{"formula": "gas-phase ligand-exchange reaction InHF₂ + SiH₄ → InH₂F + SiH₃F", "xc": "ωB97X-D3(BJ)", "In-H bond length in the first product (bond formed by the reaction) [Å]": 1.70, "first-product Mayer bond order for the newly created In–H bond": 0.95, "Hirshfeld charge of In in the first product [e]": 0.63, "Si–F internuclear separation for the new bond in the second-listed product [Å]": 1.61, "MBO(Si–F) for the new bond in the second product": 1.06, "q(Si) (Hirshfeld, second product) [e]": 0.43}